First-principles data

compound & symmetry & system & method & remark & result & measured \\
\hline
Lu1 O7 Si2 Y1 & C2/c, no. 15 & - & PBEsol & - & mean electron effective mass 0.48 m_e & - \\
Cu1 Mn1 Sb1 & I4̄m2, no. 119 & -1% biaxial strain in the (100) plane & PBE & doubtful: the average over energy may be far from the value at the Fermi level itself, and can even change the other way & density of states within about 0.4 eV of the Fermi level 0.373 states/eV per atom & - \\
MgPbCl2Br2 & Cm & on the lattice of MgCdCl2Br2 & PBE+D3(BJ) & - & mean distance to the nearest neighbour 2.608 Å; mean distance from the Pb site to its 6 nearest neighbours 2.882 Å & - \\
O1 Se1 Tl1 Y1 & Pmm2, no. 25 & -0.8% biaxial strain in the (010) plane & PBE & - & mean electron effective mass 0.43 m_e & - \\
Zr2HfNb2N5 & R3m & - & WC & doubtful & density of states within about 0.2 eV of the Fermi level 0.312 states/eV per atom & - \\
K1 La1 O6 Ti2 & P4/mmm, no. 123 & - & HSEsol & - & computed smallest direct gap 3.431 eV & - \\
Hf1 Sn2 Te8 Zr1 & - & atomically thin sheet & WC & - & density of states within about 0.2 eV of the Fermi level 0.391 states/eV per atom & - \\
Ag1 Au1 Cl3 Cs1 & Ama2, no. 40 & +3.6% biaxial strain in the (001) plane & PBE & - & volume 37 Å³/atom & - \\
B4 Mn1 Nb1 & Pmmm, no. 47 & - & PBE & - & net magnetic moment 0.0 μB/atom & - \\
Al2 C4 Ta3 Ti3 & P3m1, no. 156 & -1% biaxial strain in the (10-10) plane & PBE & - & lattice constant c 18.59 Å; density 8.509 g/cm³; mean distance to the nearest neighbour 2.255 Å; shortest distance from C to its first shell of neighbours 2.076 Å; longest distance from C to its first shell of neighbours 2.219 Å; strain normal to the (10-10) plane 0.600 % & - \\
Al3 Pb1 Pd4 & R3, no. 146 & - & PET-MAD-S 1.6 (machine-learned potential) & - & bulk modulus 127 GPa & - \\
B2 N1 P1 & P6̄m2, no. 187 & - & MACE-MPA-0 (machine-learned potential) & doubtful: it includes the strain energy of another functional's geometry & formation energy 0.1 eV/atom & - \\
FePd3 & Pmmm & on the lattice of FeCo3 & PBEsol & - & mean distance to the nearest neighbour 2.420 Å; mean distance from the Pd site to its 12 nearest neighbours 2.469 Å & - \\
As2 Ba1 Ni2 & C2/m, no. 12 & +1.6% biaxial strain in the (001) plane, other dimensions held & PBEsol & - & mean distance to the nearest neighbour 2.533 Å; shortest distance from Ni to its first shell of neighbours 2.319 Å; longest distance from Ni to its first shell of neighbours 2.380 Å & - \\
Ba1 O15 Rb4 V5 & C2/m, no. 12 & - & PBE+U & - & net magnetic moment 0.0 μB/atom & - \\
BiNbC2 & P63mc & - & HSE03 & - & computed smallest direct gap 1.577 eV & - \\
tetragonal chromium monoboride & - & -1.5% uniaxial strain along [100] & PBEsol & - & lattice constant c 15.58 Å; density 6.466 g/cm³; mean distance to the nearest neighbour 1.946 Å; shortest distance from B to its first shell of neighbours 1.756 Å; longest distance from B to its first shell of neighbours 1.773 Å & unstrained CrB (MoB type (low-temperature modification), I41/amd): a = 2.94, c = 15.72 Å; unstrained CrB (tetragonal, I41/amd): density = 6.14 g/cm³ \\
TiCoNiSi6 & P3m1 & at 7.5 GPa & PBE & - & volume 14 Å³/atom & - \\
Zn4Fe4CO & Pmmm & - & PBEsol & - & net magnetic moment 1.0 μB/atom & - \\
Co4 Nb1 Ta1 & R3̄m, no. 166 & +1.5% biaxial strain in the (0001) plane & MACE-MPA-0 (machine-learned potential) & - & volume 13 Å³/atom & - \\
Ge2ZrSnO6 & P4/mmm & - & MACE-MPA-0 (machine-learned potential) & without LO-TO splitting & highest zone-center phonon frequency 839 cm-1 & - \\
Cd1 Pb1 Te2 & R3̄m, no. 166 & - & PBEsol & - & lowest optical phonon at the zone centre (negative if imaginary) 56.58 cm⁻¹ & - \\
Hf1 N2 W1 & P6̄m2, no. 187 & - & BLYP+SOC & doubtful: it includes the strain energy of another functional's geometry & formation energy -0.8 eV/atom & - \\
Hf1 S3 Se7 Ti4 & P3m1, no. 156 & +2.4% biaxial strain in the (0001) plane & r2SCAN+D3(BJ) & doubtful: the gap is so narrow that the bands may be crossed or inverted & computed band gap 0.0 eV & - \\